the tetragonal ZnSiAs2(110)/tetragonal InGaP2(112) [zincblende (110)] interface, coincidence cell 3 was studied in r2SCAN+rVV10 with HSE06 band edges (remark: not checked against measurements), where its VBO (ZnSiAs2 relative to InGaP2) equals 0.26 eV and its CBO (ZnSiAs2 relative to InGaP2) equals 0.17 eV. Within r2SCAN+rVV10 with HSE06 band edges, the tetragonal InGaSb2(100) [zincblende (110)]/cubic CdSe(110) interface (remark: not checked against measurements) is found to have a VBO (InGaSb2 relative to CdSe) of 1.49 eV and a CBO (InGaSb2 relative to CdSe) of 0.21 eV. Within r2SCAN+rVV10 with HSE06 band edges, the cubic LaAlO3(110)/half-Heusler LiAlGe(110) interface is found to have a VBO (LaAlO3 relative to LiAlGe) of -4.07 eV and a CBO (LaAlO3 relative to LiAlGe) of 0.48 eV. the hexagonal Al5C3N(0001)/zinc-blende AlSb(111)B interface was studied in r2SCAN+rVV10 with HSE06 band edges, where its VBO (Al5C3N relative to AlSb) equals -1.88 eV and its CBO (Al5C3N relative to AlSb) equals -1.13 eV. the cubic MgS(100)/orthorhombic Cs2Se3(010) interface was studied in r2SCAN+rVV10 with HSE06 band edges, where its VBO (MgS relative to Cs2Se3) equals -0.59 eV and its CBO (MgS relative to Cs2Se3) equals 1.61 eV. Within r2SCAN+rVV10 with HSE06 band edges, the cubic ZrO2(110)/orthorhombic MgTi2O5(001) interface is found to have a VBO (ZrO2 relative to MgTi2O5) of 0.51 eV and a CBO (ZrO2 relative to MgTi2O5) of 1.05 eV. the tetragonal BaZrN2(001)/tetragonal Pb2ZrTiO6(110) [perovskite (100)] interface was studied in r2SCAN+rVV10 with HSE06 band edges, where its VBO (BaZrN2 relative to Pb2ZrTiO6) equals 0.72 eV. Within r2SCAN+rVV10 with HSE06 band edges, the monoclinic ScAl3N4(010) [wurtzite (11-20)]/hexagonal WSe2(0001) interface is found to have a VBO (ScAl3N4 relative to WSe2) of -1.01 eV and a CBO (ScAl3N4 relative to WSe2) of 2.61 eV. the zinc-blende BeTe(110)/half-Heusler YPtSb(110) interface was studied in r2SCAN+rVV10 with HSE06 band edges, where its VBO (BeTe relative to YPtSb) equals -1.22 eV and its CBO (BeTe relative to YPtSb) equals 0.52 eV. the orthorhombic RuSb2(110)/cubic ZnSe(110) interface was studied in r2SCAN+rVV10 with HSE06 band edges, where its VBO (RuSb2 relative to ZnSe) equals 0.78 eV and its CBO (RuSb2 relative to ZnSe) equals -1.04 eV. the rhombohedral RbTbS2(10-14)/cubic ZnSe2(110) interface was studied in r2SCAN+rVV10 with HSE06 band edges (remark: 4f levels left out), where its VBO (RbTbS2 relative to ZnSe2) equals -0.93 eV and its CBO (RbTbS2 relative to ZnSe2) equals 0.54 eV. the cubic GaAs(100)/cubic AlAs(100) interface, coincidence cell 2 was studied in HSE06 hybrid DFT, where its VBO (GaAs relative to AlAs) equals 0.54 eV. In the lab, the interface of AlAs with GaAs shows a valence band offset of 0.4 eV (in size, (110) face, GaAs grown on AlAs, approximate, XPS).